| Crystal | Space group | Method | Density of states within about 0.4 eV of the Fermi level [states/eV per atom] |
|---|---|---|---|
| Ca$_{3}$Au$_{8}$Si$_{3}$ | #2 | HSE06 hybrid DFT | 0.302 |